Calculations on one impact of a neutral 25 eV He atom on bare (100) face of W (incident along the normal, on a line that passes 1.08 Å from W at the top and 1.44 Å from W 1.5 Å below the top, slab at 0 K) with r2SCAN molecular dynamics (remark: one trajectory, not a mean) yield a kinetic energy of the atoms that stay (at the run's end, after 105 fs) of 1.52 eV, a gain in potential energy (at the run's end, after 105 fs) of 2.67 eV and an energy carried off by the damping that stands for the surrounding solid (at the run's end, after 105 fs) of 0.30 eV. With r2SCAN molecular dynamics, we obtain for one impact of a neutral 50 eV Ar atom on rearranged amorphous Si3N4 with F and NH (incident along the normal, on a line that passes 1.77 Å from H 0.7 Å above the top and 1.30 Å from N at the top, slab at 0 K) (remark: the total energy wasn't well conserved; one trajectory, not a mean; a learned potential made the glass) a kinetic energy of the atoms that stay (at the run's end, after 351 fs) of 11.31 eV, a gain in potential energy (at the run's end, after 351 fs) of 14.08 eV and an energy carried off by the damping that stands for the surrounding solid (at the run's end, after 351 fs) of 22.79 eV. Calculations on one impact of a neutral 25 eV Ar atom on bare (111) face of Cu (incident along the normal, aimed at a point 0.1 Å from the middle of the widest gap between the top atoms, on a line that passes 1.36 Å from Cu at the top and 1.47 Å from Cu at the top, slab at 0 K) with r2SCAN molecular dynamics (remark: one trajectory, not a mean) yield a kinetic energy of the atoms that stay (at the run's end, after 244 fs) of 7.05 eV, a gain in potential energy (at the run's end, after 244 fs) of 6.37 eV and an energy carried off by the damping that stands for the surrounding solid (at the run's end, after 244 fs) of 9.16 eV. With r2SCAN molecular dynamics, we obtain for one impact of a neutral 15 eV Ar atom on Cl-terminated Si(100)-(2×1) (one Cl per dimer atom) (incident along the normal, aimed at a point 0.1 Å from the highest Si atom, on a line that passes 0.75 Å from Cl 1.9 Å above the top and 0.10 Å from Si at the top, slab at 0 K) (remark: one trajectory, not a mean) a kinetic energy of the atoms that stay (at the run's end, after 505 fs) of 3.61 eV, a gain in potential energy (at the run's end, after 505 fs) of 6.92 eV and an energy carried off by the damping that stands for the surrounding solid (at the run's end, after 505 fs) of 4.31 eV.